Simulation summary

compound & symmetry & system & theory & remark & axial ⁹¹Zr hyperfine coupling b (A∥ = a + 2b) [MHz] \\
\hline
HfZrO4 & No. 7 & complex formed by H in an interstitial position and a W substitutional on Hf, polar orthorhombic phase, Hf and Zr in alternate (001) planes, charge +1, spin 1, about C1 symmetry, nucleus: Zr with 7 O at 2.03 to 2.27 Å, 3.37 Å from the atom with the most spin & DD-PBE0 on HSE06 geometries & hardly checked against measurements for such a metal; the isotropic part lacks core polarization & -0.35 \\
monoclinic ZrO2 & No. 14 & complex formed by a C substitutional on O and a C substitutional on O, charge -1, spin 1/2, on the O site with 4 Zr at a mean 2.21 Å and the O site with 3 Zr at a mean 2.09 Å, about C1 symmetry, nucleus: Zr with 6 O at 2.11 to 2.21 Å and 1 C at 2.41 Å, 2.95 Å from the atom with the most spin & DD-PBE0 on HSE06 geometries & hardly checked against measurements for such a metal; this charge is never the stable one; the orbital term is left out, and may be large; the isotropic part lacks core polarization & -6.27 \\